{"compound": "Ga3AlAs4", "space_group": "Cm, monoclinic", "system": "+0.5% biaxial strain in the (001) plane", "method": "DFT (PBEsol)", "energy difference ΔE with respect to the unstrained lattice [meV/atom]": 0.461, "avg. in-plane stress (+ = tension) [GPa]": 0.648}
{"compound": "MgZnSe2", "space_group": "P3m1, trigonal", "system": "-0.8% biaxial strain in the (0001) plane", "method": "PET-MAD-S 1.6 (machine-learned potential)", "energy difference ΔE with respect to the unstrained lattice [meV/atom]": 0.983, "avg. in-plane stress (+ = tension) [GPa]": -0.811}
{"compound": "ScZnInO4", "space_group": "R3m, rhombohedral", "system": "+2.25% biaxial strain in the (11-20) plane, other dimensions held", "method": "DFT (r2SCAN)", "remark": "doubtful: two programs disagree under PBEsol", "energy difference ΔE with respect to the unstrained lattice [meV/atom]": 12.48}
{"compound": "MoTe2 (molybdenum ditelluride)", "system": "2D sheet, +1.2% biaxial strain in its plane", "method": "DFT (LDA)", "energy difference ΔE with respect to the unstrained lattice [meV/atom]": 3.354, "mean in-plane stress (σ_xx + σ_yy)/2 (negative in compression) [N/m]": 1.324}
{"compound": "Sb2S3 (antimony trisulfide)", "system": "2D sheet, +4.8% uniaxial strain along a shortest lattice vector, other dimensions held", "method": "PET-MAD-S 1.6 (machine-learned potential)", "energy difference ΔE with respect to the unstrained lattice [meV/atom]": 10.94, "σ_2D (uniaxial, tensile positive) [N/m]": 2.789}
{"compound": "Mg2SnGeO6", "space_group": "R3", "system": "-0.5% biaxial strain in the (0001) plane", "method": "rigid-ion Morse (force field)", "energy difference ΔE with respect to the unstrained lattice [meV/atom]": 0.677, "avg. in-plane stress (+ = tension) [GPa]": -2.083}
{"compound": "ScCuTe2", "space_group": "P3m1, trigonal", "system": "+2% uniaxial strain along [11-20]", "method": "DFT (PBE)", "energy difference ΔE with respect to the unstrained lattice [meV/atom]": 1.973, "uniaxial normal stress (compression negative) [GPa]": 1.232}
{"compound": "Pb2SnSSe2", "space_group": "Immm, orthorhombic", "system": "+1.5% uniaxial strain along [100]", "method": "DFT (PBE)", "energy difference ΔE with respect to the unstrained lattice [meV/atom]": 1.164, "uniaxial normal stress (compression negative) [GPa]": 0.854}
{"compound": "elpasolite CLYC", "space_group": "Fm-3m, cubic", "system": "-1.6% uniaxial strain along [001]", "method": "PET-OMat-S (machine-learned potential)", "energy difference ΔE with respect to the unstrained lattice [meV/atom]": 0.323, "uniaxial normal stress (compression negative) [GPa]": -0.228}
{"compound": "Pb5S2Se3", "space_group": "R-3m, rhombohedral", "system": "+1.5% uniaxial strain along [11-20], other dimensions held", "method": "DFT (LDA)", "energy difference ΔE with respect to the unstrained lattice [meV/atom]": 1.882, "uniaxial normal stress (compression negative) [GPa]": 1.527}
{"compound": "AlGa2N3", "space_group": "Imm2, orthorhombic", "system": "+1.5% biaxial strain in the (001) plane", "method": "DFT (PBEsol)", "energy difference ΔE with respect to the unstrained lattice [meV/atom]": 3.906, "avg. in-plane stress (+ = tension) [GPa]": 3.714}
{"compound": "WMoS4", "system": "2D sheet, +0.75% biaxial strain in its plane", "method": "PET-OMAD-S (machine-learned potential)", "energy difference ΔE with respect to the unstrained lattice [meV/atom]": 1.724, "mean in-plane stress (σ_xx + σ_yy)/2 (negative in compression) [N/m]": 1.281}